At the rev-vdW-DF2 level, the reaction W((CH3)3CN)* + O* → W(CH3C(CH2)(CH3)N)* + OH* on W(110) (remark: this method missed its lab check; a bond is so stretched that an adsorbate may be little more than its pieces; a ligand is bound by another atom than usual; the barrier may be far too high, as the path may not begin at the reactant's lowest pose) shows an activation barrier from the separately adsorbed reactants of 2.10 eV.
At the r2SCAN + spin-orbit coupling + Boltzmann transport with a constant relaxation time level, CdPd3O4 (Pm-3n) (r2SCAN structure) (remark: the same calculation in r2SCAN missed its lab check on Hall coefficients for a constant mean free path; it has a gap, or nearly one, in some functional, so may be no metal; the mean Hall coefficient's sign depends on the scattering that is assumed) shows an ordinary weak-field Hall coefficient at 295 K (negative if electron-like) of -23.4 ×10⁻¹⁰ m³/C.
At the RPBE//r2SCAN+rVV10 level, the reaction CH3* + H* → CH4(g) (recombinative desorption) at the two atoms of the upper terrace's last dimer (Ge-CH3 and Ge-H) on otherwise clean, 2×1-reconstructed (001) face of silicon with rebonded steps of type SB (periodic surface cell, 4.73 nm²) (remark: r2SCAN+rVV10 missed its lab check on barriers; a higher saddle may lie on the way; a structure isn't fully relaxed; other bonds change too; the steps were kept buckled, though a level form with spins is lower in some methods; the surface rearranged as it relaxed) shows a reverse barrier (from the adsorbed products) of 1.63 eV.
According to optB88-vdW//rev-vdW-DF2, the splitting of surface-bound SiHN(C(CH3)(NCH3))(CH3) into surface-bound SiN(C(CH3)(NCH3))(CH3) and one hydrogen adatom on the CoSi(100) face terminated by both cobalt and silicon (remark: the same calculation in rev-vdW-DF2 missed its lab check) has an activation barrier from the adsorbed reactant of 0.29 eV.
According to RPBE on rescaled rev-vdW-DF2 geometries, S in place of one Ni atom 1.7 Å below the ferromagnetic Ni(100) surface (S relaxes off the site) (remark: the same calculation in rev-vdW-DF2 missed its lab check on pure metals; metastable, as the impurity lies over 1 eV lower away from the site) has a substitution energy (S taken from gaseous H2S minus H2, Ni returned to ferromagnetic solid Ni) of 0.56 eV and a segregation energy (from the like site 5.2 Å deep, negative if this site is favored) of -0.34 eV.
According to HISS, an O vacancy near the interface of amorphous Al2O3 on amorphous InGaZnO4 (1.5 Å into the amorphous InGaZnO4 from interface 1, total charge +1, reaction: H in the O vacancy → the vacancy + H on a nearby anion) (remark: one path at one site in one model; not checked against measurements) has a forward barrier of 1.56 eV, a reverse barrier of 1.23 eV and a reaction energy (final less initial state) of 0.33 eV.
According to LAK, hexagonal tantalum nitride (TaN) (P-62m) (cell and coordinates from the r²SCAN meta-GGA) has a ballistic conductance per area (across the (0001) plane) of 0.163 ×10¹⁵ S/m², a ballistic conductance per area (across the (10-10) plane) of 0.187 ×10¹⁵ S/m², a ballistic conductance per area (across the (11-20) plane) of 0.195 ×10¹⁵ S/m² and a ballistic conductance per area (across the (10-11) plane) of 0.189 ×10¹⁵ S/m².
According to ωB97X-D3(BJ), the transition state of the gas-phase reaction Hf(CH3O)3Cp + cyclo[OSiH2OSiH2OSiH2] → Hf(OSiH2OSiH2OSiH2OCH3)(CH3O)2Cp (singlet path; second reactant: a molecular model of a siloxane ring of three Si; surface modeled: silica) has a magnitude of the imaginary frequency of 117 cm-1 and a total Hirshfeld charge on the first reactant's atoms of 0.20 e.
At the r²SCAN level, an O atom (bonded to 3 In; to 4 In without the defect; 3.07 Å from the defect) at an O vacancy (charge +2; the missing O was bonded to 3 In; nearest metals In at 2.0 Å, In at 2.3 Å, In at 2.7 Å, In at 3.2 Å and In at 3.3 Å) in amorphous In-Zn oxide (In:Zn = 5:1) (remark: such values missed their lab check; a learned potential made the glass; the sign means little, as η is near 1) shows a quadrupole coupling C_Q of ¹⁷O of -2.06 MHz and a field-gradient asymmetry η of 0.98.
At the ωB97M-V//ωB97X-D3(BJ) level, gas-phase negative ion formation via e⁻ + AlFI → AlI⁻ + F (remark: not checked against measurements) shows a thermochemical threshold energy at 0 K of 4.18 eV.
At the PBE0-D3(BJ)/SMD//B3LYP-D4 level, the aqueous cleavage of the Si-Si bond of SiH3-SiH3 (a cluster model of silicon) by water (helped by H3PO4) (1 M etchant, +3 explicit H2O, direct reaction, no adduct formed) (remark: this method missed its lab check) shows a Gibbs energy of the reactant complex relative to the separated reactants (25 °C) of 25.8 kJ/mol, a Gibbs energy of the first transition state relative to the separated reactants (Si-O forms, Si-Si breaks and H transfer, 25 °C) of 138.1 kJ/mol, a Gibbs energy of the intermediate relative to the separated reactants (with the bond broken and a new group on the center, 25 °C) of 121.8 kJ/mol, a Gibbs energy of the second transition state relative to the separated reactants (3 H transfers, 25 °C) of 133.5 kJ/mol and a Gibbs energy of the product complex relative to the separated reactants (25 °C) of -32.0 kJ/mol.
According to transition-state theory on r2SCAN+rVV10, MoO2Cl2 adsorbed on a full inhibitor layer of pivalic acid (bound by tBuCOOH + NH2* → C5H9O2* + NH3; 3.4 per nm²) on a-Si3N4 slab terminated by NH2 (4.3 nm⁻²) and NH (4.3 nm⁻²) (supercell area 1.16 nm², p_gas = 10 Pa) (remark: not checked against measurements; one patch of a glass that a learned potential made; the slab has a lower form; with estimated vibrations) has a log10 of the equilibrium fractional coverage by the intact molecule, ignoring reactions (400 °C) of -10.8.
At the r²SCAN level, Mn at the coincidence boundary between Cu (001) and TiN (001) (0.83 nm² of interface per solute atom, surface cell ratio 13:9, relative rotation 33.7°, residual TiN strain 1.5% / 1.5%) (remark: this method missed its lab check; an idealized interface, with no sites tried inside the TiN) shows a Rice-Wang change in the work of separation per solute atom (negative if embrittling) (solute on the TiN fracture surface) of 2.32 eV and a change in the work of separation per area (solute on the TiN fracture surface) of 0.45 J/m².
According to optB88-vdW//rev-vdW-DF2, Ru(10-15) carrying a 1,3-cyclohexadiene adlayer (1.35 nm² cell, chd: 1,3-cyclohexadiene) (remark: not checked against measurements; at best metastable in rev-vdW-DF2) has a mean adsorption energy per adsorbate (negative if bound) (2.2 per nm²) of -2.57 eV.
At the r2SCAN+rVV10 level, the reaction O-HfBr3* + H2O → O-HfBr2(OH)* + HBr (co-reactant's ligand exchange; following O-H* + HfBr4 → O-HfBr3* + HBr; the grafted Hf is bonded to one O and one OH of the surface) on α-cristobalite SiO2(101) terminated by 4.9 non-geminal single silanol groups per nm² (periodic surface cell, 1.63 nm²) shows a H-Br distance at the transition state (a bond that the reaction forms) of 1.43 Å, a Hf-O distance at the transition state (a bond that the reaction forms) of 1.92 Å, a O-H distance at the transition state (a bond that the reaction breaks) of 2.12 Å, a Hf-Br distance at the transition state (a bond that the reaction breaks) of 3.32 Å and a lower bound on the transition state's imaginary frequency of 167 cm-1.
At the PBEsol level, a single Ag adatom at a close-packed step of Cu(100) shows an energy at the step's foot relative to the terrace of -0.391 eV.